Computed values

Σ7 (0001) twist grain boundary in hcp Hf by r²SCAN => radius of the largest empty sphere, measured to the nearest atom center 2.28 Å
asymmetric 61.9° grain boundary (1 -5 5)/(-7 -1 1) (Σ17) in A15 Mo3Si by r²SCAN => largest void radius, taken to atomic centers with no atomic radius subtracted 2.20 Å